DFT results

formula & symmetry & theory & result \\
\hline
Zr2AuAl3 & R-3m & PET-OMat-S (machine-learned potential) & Voigt–Reuss–Hill shear modulus 80.45 GPa; Young's modulus E in the Hill approximation 197.0 GPa; elastic stiffness c11 223.6 GPa; elastic stiffness c12 52.25 GPa; elastic stiffness c13 72.51 GPa; elastic stiffness c33 233.5 GPa \\
ZrFeCo4 & F-43m & EAM (force field) & Voigt–Reuss–Hill shear modulus 71.96 GPa; Young's modulus E in the Hill approximation 192.2 GPa; elastic stiffness c11 264.1 GPa; elastic stiffness c12 159.4 GPa; elastic stiffness c44 89.01 GPa; max. Γ phonon freq. (computed cell) 448.0 1/cm \\
Hf3N & R-3c & PET-MAD-S 1.6 (machine-learned potential) & Voigt–Reuss–Hill shear modulus 94.84 GPa; Young's modulus E in the Hill approximation 233.0 GPa; elastic stiffness c11 256.1 GPa; elastic stiffness c12 87.44 GPa; elastic stiffness c13 75.17 GPa; elastic stiffness c33 299.9 GPa \\
Mg3Te2S & Cm & r²SCAN+D3(BJ) & Voigt–Reuss–Hill shear modulus 8.84 GPa; Young's modulus E in the Hill approximation 23.45 GPa; max. Γ phonon freq. (computed cell) 342.8 1/cm; formation energy referenced to the R-3m phases of MgTe and MgS 34.22 meV/atom; νH 0.326 \\
LaRhGa5 & P4/mmm & PET-OMAD-S (machine-learned potential) & Voigt–Reuss–Hill shear modulus 48.49 GPa; Young's modulus E in the Hill approximation 122.4 GPa; elastic stiffness c11 157.3 GPa; elastic stiffness c12 36.72 GPa; elastic stiffness c13 56.14 GPa; elastic stiffness c33 160.4 GPa \\
AuCuAl & Ama2 & EAM (force field) & Voigt–Reuss–Hill shear modulus 29.48 GPa; Young's modulus E in the Hill approximation 81.16 GPa; νH 0.377; aggregate compressional wave velocity VP 3.799 km/s; shear sound speed (polycrystalline) 1.689 km/s; Debye temperature derived from elastic moduli 228.1 K \\
RbCsMgBr4 & I4mm & PBEsol & Voigt–Reuss–Hill shear modulus 7.76 GPa; Young's modulus E in the Hill approximation 20.29 GPa; elastic stiffness c11 34.59 GPa; elastic stiffness c12 8.02 GPa; elastic stiffness c13 9.80 GPa; elastic stiffness c33 33.00 GPa \\
W2IrNi & Pmmm & PET-OMat-S (machine-learned potential) & Voigt–Reuss–Hill shear modulus 114.7 GPa; Young's modulus E in the Hill approximation 303.1 GPa; νH 0.321; aggregate compressional wave velocity VP 4.934 km/s; shear sound speed (polycrystalline) 2.534 km/s; Debye temperature derived from elastic moduli 347.5 K \\